Simulation summary

When FeHfTe (F-43m) is calculated with DFT-r2SCAN, the rigidity modulus is 87 GPa and the Young's modulus E is 219 GPa.

When LiBiCuSbS4 (Pmn2_1, no. 31) is calculated with DFT-HSE06, the computed smallest direct band-gap energy Eg,dir is 1.99 eV.

We ran r2SCAN+rVV10 on CsZr8W44Bi8 (P4/mmm) and found that its density is 14.22 g/cc, its decomposition energy (negative if stable) is 96 meV/atom, its energy of cohesion is 7.23 eV/atom and its DOS at the Fermi level is 0.36 per eV per atom.

We ran r2SCAN+U on LiSr8Cu3(AsO4)7(ClO4) (P1, no. 1) and found that its E_form is -2.04 eV/atom.

When a NdNiSb2(101) slab (P4/nmm, no. 129) is calculated with RPBE, the adsorption energy of atomic hydrogen at the GGA-RPBE level is -0.39 eV, the E_ads of OH (RPBE) is -1.03 eV and the energy of adsorption of H minus that of OH using the Hammer–Hansen–Nørskov revised PBE (RPBE) functional is 0.64 eV.

When Ca2MgRe3 (P6_3/mmc, no. 194) is calculated with DFT-r2SCAN, the magnetic moment is 0.00 μ_B/atom.

When NaLi3WO5 (P-1) is calculated with DFT-r2SCAN, the magnetic moment is 0.00 μ_B/atom.

When SnGe2Si7 (I-4m2, no. 119) is calculated with DFT-HSE06, the computed Eg is 0.60 eV.

We ran r2SCAN+rVV10 on MoIn15Al16Sb32 (P-42m, no. 111) (remark: the magnetic order is undecided) and found that its maximum local magnetic moment is 2.12 μB, its saturation magnetisation μ_0M_s is 0.02 T and its FM stabilisation energy against the most favourable competing order is 0.0 meV per magnetic atom.

When Zn3In2F8 (C2/m) is calculated with r2SCAN+rVV10, the bulk modulus B0 is 23 GPa.

When BaZn2(AsO4)2 (R-3, no. 148) is calculated with DFT-r2SCAN, the E_form is -1.88 eV/atom.

When a Gd4Cu2O(105) slab (I4/mmm, no. 139) is calculated with DFT-r2SCAN, the surface energy γ is 1.05 J/m^2.